Calculations on the etch step (*O)SiF3 + Cl2(g) → *OCl + SiClF3(g) (Cl2 breaking the last Si-O back bond; once the site has reacted with 1 HF) on α-quartz SiO2(0001) at an F density of 9.7 per nm² (1.44 nm^2 surface supercell) with rev-vdW-DF2//r2SCAN+rVV10 (remark: not checked against measurements) yield an adsorption energy before reaction (negative if bound) of -0.18 eV, a reaction energy (from the separated reactants to the separated products) of 1.33 eV, a reaction energy (from the separated reactants to the adsorbed products, before desorption) of 1.21 eV and a desorption energy of the gaseous product of 0.13 eV.

Calculations on the reaction O-H* + HfCp(NMe2)3 → O-Hf(C5H5)(NMe2)2* + HNMe2 (first ligand exchange) on OH-covered a-InGaZnO4 with 6.9 OH sites per nm² (slab area 1.16 nm² per cell) with RPBE//r2SCAN+rVV10 (remark: not checked against measurements; one patch of a glass that a learned potential made) yield an adsorption energy before reaction (negative if bound) of 0.30 eV, a reaction energy (from the separated reactants to the separated products) of -0.51 eV, a reaction energy (from the separated reactants to the separated products, at the best site found) of -0.75 eV, a reaction energy (from the separated reactants to the adsorbed products, before desorption) of 0.29 eV and a desorption energy of the gaseous product of -0.79 eV.

With rev-vdW-DF2//r2SCAN+rVV10, we obtain for the etch step (*O)(*Si)(*SiF)SiF + HF(g) → (*O)(*Si)SiF2 + *SiHF (HF breaking the Si-Si dimer bond; O inserted in one of its back bonds) on fluorine-passivated Si(100)-2×1 surface with one fluorine atom on each dimer atom (supercell cross-section 1.18 nm²) (remark: not checked against measurements) an adsorption energy before reaction (negative if bound) of -0.39 eV.

With HSE06-D3(BJ)//r2SCAN+rVV10 with a ωB97M-V cluster correction, we obtain for the etch step (*Ge)3GeCl + HCl(g) → (*Ge)2GeCl2 + *GeH (HCl breaking the Ge-Ge back bond) on (111)-oriented germanium in which every top surface atom carries one H atom (supercell cross-section 1.25 nm²) (remark: not checked against measurements) an adsorption energy before reaction (negative if bound) of -0.22 eV and a reaction energy (from the separated reactants to the product) of 0.48 eV.

With RPBE//r2SCAN+rVV10, we obtain for the ligand transfer F* + SiH4 → H* + SiH3F, which hands H to a top Zn atom (originally bonded to 4 F and 1 O) on surface-fluorinated wurtzite ZnO(10-10), θ(F) = 11.9 nm⁻² (1.34 nm^2 surface supercell) (remark: not checked against measurements; the surface is metastable, as it has a lower form) an adsorption energy before reaction (negative if bound) of 0.32 eV, a reaction energy (from the separated reactants to the separated products) of 0.25 eV, a reaction energy (from the separated reactants to the adsorbed products, before desorption) of 0.53 eV, a desorption energy of the gaseous product of -0.27 eV and a reaction energy (from the separated reactants to the separated products, in the surface's lowest form found) of -0.25 eV.

With HSE06-D3(BJ)//r2SCAN+rVV10, we obtain for the reaction N-Zr(NEtMe)3* + N2H4 → N-Zr(NEtMe)2(NHNH2)* + HNEtMe (co-reactant's ligand exchange; following N-H* + Zr(NEtMe)4 → N-Zr(NEtMe)3* + HNEtMe; the grafted Zr is bonded to one NH and one NH2 of the surface) on β-Si3N4(0001) functionalized with 6.0 NH2 and 6.0 NH per square nanometer (slab area 1.50 nm² per cell) (remark: not checked against measurements; includes a rearrangement of the surface) an adsorption energy before reaction (negative if bound) of -0.80 eV.

Calculations on the etch step CF3I(g) → CF3 (on 1 In) + I (on 1 P) (CF3I breaking its C-I bond) on bare InP(110) (1.47 nm² cell) with RPBE//r2SCAN+rVV10 (remark: not checked against measurements) yield an adsorption energy before reaction (negative if bound) of -0.02 eV and a reaction energy (from the separated reactants to the product) of 0.12 eV.

Calculations on the reaction Si3H8(g) → Si2H5* + SiH3* (dissociative adsorption; Si2H5 goes to the Ge atom and SiH3 to the Sn atom) at neighbouring atoms of two dimers in one row (bare Ge and bare Sn) on otherwise H-covered Ge(001)-2×1 (2.56 nm² cell) with r2SCAN+rVV10 (remark: not checked against measurements) yield an adsorption energy before reaction (negative if bound) of -0.63 eV and a reaction energy (from the separated reactants to the product) of -1.99 eV.

Calculations on the reaction Ga(CH3)3(g) → Ga(CH3)2* + CH3* (dissociative adsorption; Ga(CH3)2 goes to the N atom and CH3 to the Ga atom) at two top atoms that face each other across a trough (bare Ga and bare N) on clean GaN(10-10) surface (periodic surface cell, 1.32 nm²) with ωB97M-V//r2SCAN+rVV10 (remark: not checked against measurements) yield an adsorption energy before reaction (negative if bound) of -1.75 eV and a reaction energy (from the separated reactants to the product) of -2.06 eV.

Calculations on the reaction PH3(g) + Cl* → PH2* + HCl(g) (exchange with a surface group; the molecule's H atom bonds to the surface group's Cl atom, and the rest of the molecule stays on the surface) at a surface In atom at the trench's edge on β2(2×4) InAs (001) slab with an otherwise bare surface (co-adsorbed H on an adjacent As, slab supercell with 2.96 nm² surface area per side) with rev-vdW-DF2//r2SCAN+rVV10 (remark: not checked against measurements) yield an adsorption energy before reaction (negative if bound) of -0.66 eV, a reaction energy (from the separated reactants to the separated products) of 1.03 eV, a reaction energy (from the separated reactants to the separated products, at the best site found) of 0.63 eV, a reaction energy (from the separated reactants to the adsorbed products, before desorption) of 0.52 eV and a desorption energy of the gaseous product of 0.51 eV.

Calculations on the ligand transfer F* + AlCl(CH3)2 → CH3* + AlFCl(CH3), which hands CH3 to a top Hf atom (originally bonded to 6 F; already with 2 CH3 in place of as many F) on (100) surface of HfF4 (1.52 nm^2 surface supercell) with rev-vdW-DF2//r2SCAN+rVV10 (remark: not checked against measurements) yield an adsorption energy before reaction (negative if bound) of -1.27 eV and a reaction energy (from the separated reactants to the separated products, in the surface's lowest form found) of 1.13 eV.

Calculations on the reaction MeOH → OMe* + H* (dissociative adsorption) on clean AlN(10-10) (periodic surface cell, 0.93 nm²) with RPBE//r2SCAN+rVV10 (remark: not checked against measurements) yield an adsorption energy before reaction (negative if bound) of -0.93 eV and a reaction energy (from the separated reactants to the product) of -2.39 eV.